Computed values

Crystal; Symmetry; Case; Theory; Remark; Result; lab value
monoclinic Zr₂TiS₃H₃I₃; No. 8; -; rVV10; -; electron effective mass 1.22 m₀; -
trigonal SnGePb; No. 156; -; vdW-DF3-opt2; -; atomic volume 33.4 Å3/atom; -
tetragonal CdSnGe₂As₄; No. 82; -; PET-OMat-S (machine-learned potential); doubtful: it relaxed to a cell whose proportions differ from the given one's by over 8%; atomic volume 28.3 Å3/atom; -
tetragonal TaNb₄; No. 139; -; PBEsol; -; atomic volume 17.5 Å3/atom; -
orthorhombic Cs₂Na₂HfTe₄; No. 21; -; PBEsol; -; atomic volume 42.4 Å3/atom; -
cubic WCr₂; No. 227; -; PBEsol; -; ΔEf 0.06 eV per atom; -
NbSn3S8; P-3m1; -; r2SCAN+rVV10; -; atomic volume 22.7 Å3/atom; -
triclinic KNaTeBrCl₅; No. 1; -; PBEsol; doubtful; electron effective mass 1.46 m₀; -
rhombohedral Pb₄SnS₅; No. 166; -; HSE06; -; "ρ 7.028 g/cm^3; average nearest-neighbour interatomic distance 2.962 Å; a-axis length 4.199 Å; cell length c 51.43 Å; S-site bond length averaged over the 6 nearest neighbours 2.969 Å"; -
tetragonal NaBaTi₂O₆; No. 123; -; LDA; -; ΔEf -3.06 eV per atom; -
tetragonal BaAg₂GaS₄; No. 121; -; MACE-MPA-0 (machine-learned potential); without LO-TO splitting; highest-frequency Γ mode without LO–TO splitting 305 1/cm; -
orthorhombic Ta₂CSi; No. 31; -; BLYP; doubtful: it includes the strain energy of another functional's geometry; ΔEf -0.28 eV per atom; -
La2Cr2O3S2; I4/mmm; -; PBEsol; "not the ground state; doubtful: two programs disagree under PBEsol"; largest single-site spin moment (m_max) 1.494 μ_B; -
orthorhombic Cd₂HgZnSe₃S; No. 25; (001) plane strained biaxially by +2.4%; SCAN+rVV10; -; atomic volume 26.2 Å3/atom; -
orthorhombic Sr₂CoO₃; No. 71; with the lattice vectors of Ca₂CoO₃; CHGNet 0.3.0 (machine-learned potential); -; minimum optical phonon frequency ω_min at the Γ point (imaginary modes negative) 97.48 1/cm; -
hexagonal TiBiS₂; No. 187; strained +5.4% in shear between [112̄0] and [0001]; PET-OMat-S (machine-learned potential); -; minimum optical phonon frequency ω_min at the Γ point (imaginary modes negative) 40.20 1/cm; -
tetragonal Co₄Zn; No. 87; -; PBEsol; -; minimum optical phonon frequency ω_min at the Γ point (imaginary modes negative) 180.9 1/cm; -
Sr2AlNbO6; Fm-3m; +1.6% uniaxial strain along [110], other dimensions held; HSE06; -; calculated direct band gap 4.436 eV; -
trigonal HgCu₂S₂Te; No. 156; -; HSE06; -; calculated electronic band gap 0.00 eV; -
Ti4PdPt3Ge4; P-43m; -; r2SCAN; -; "ρ 9.298 g/cm^3; average nearest-neighbour interatomic distance 2.566 Å; a-axis length 5.940 Å; mean nearest-neighbour (NN) distance of platinum for a coordination number of 8 2.575 Å; mean nearest-neighbour (NN) distance of palladium for a coordination number of 8 2.565 Å"; -
trigonal Cd₃Hg₃S₄Se₂; No. 156; -; Stillinger-Weber (force field); -; "Hill shear modulus 29.27 GPa; E_Hill 75.41 GPa; elastic stiffness coefficient c11 100.6 GPa; elastic stiffness coefficient c12 39.76 GPa; elastic stiffness coefficient c13 36.78 GPa; elastic stiffness coefficient c33 106.1 GPa"; -
monoclinic InMoO₄F; No. 12; pressurized to 1.5 GPa; PBEsol; -; low-frequency dielectric constant 6.5; -
Ti2TaNbC4; P4mm; -; HISS; -; DOS within ~0.2 eV of EF 0.183 states/eV per atom; -
hexagonal NbSiC₂; No. 186; -; SevenNet-l3i5 (machine-learned potential); -; "Hill shear modulus 59.42 GPa; E_Hill 160.5 GPa; elastic stiffness coefficient c11 292.0 GPa; elastic stiffness coefficient c12 117.6 GPa; elastic stiffness coefficient c13 122.2 GPa; elastic stiffness coefficient c33 301.6 GPa"; -
rhombohedral LiSnAs; No. 166; -; LDA; -; atomic volume 21.1 Å3/atom; -
tetragonal Li₂AgSbS₄; No. 121; with the lattice vectors of Li₂AgAsS₄; r2SCAN; without LO-TO splitting; highest-frequency Γ mode without LO–TO splitting 445 1/cm; -
rhombohedral ZnCd₃O₈; No. 148; -; MACE-MPA-0 (machine-learned potential); -; incompressibility 120 GPa; -
tetragonal K₂CdSnS₄; No. 121; (110) plane strained biaxially by +1%; SCAN0; -; calculated electronic band gap 4.15 eV; unstrained K2CdSnS4 (monoclinic): band gap = 2.2 eV
monoclinic Ta₃Nb₃As₃Sb₂P; No. 5; (001) plane strained biaxially by -2.25%; PET-MAD-S 1.6+D3(BJ) (machine-learned potential); without LO-TO splitting; highest-frequency Γ mode without LO–TO splitting 352 1/cm; -
trigonal NaLiPdF₆; No. 149; -; PBEsol; -; "Hill shear modulus 16.68 GPa; E_Hill 42.70 GPa; elastic stiffness coefficient c11 64.24 GPa; elastic stiffness coefficient c12 25.21 GPa; elastic stiffness coefficient c13 21.05 GPa"; -
hexagonal Li₃As; No. 194; -; PBEsol+D3; -; ΔEf -0.76 eV per atom; formation enthalpy = -340 kJ/mol
Na2AgAsSe4; I-4; on the lattice of Na2AgAsS4; r2SCAN; without LO-TO splitting; highest-frequency Γ mode without LO–TO splitting 303 1/cm; -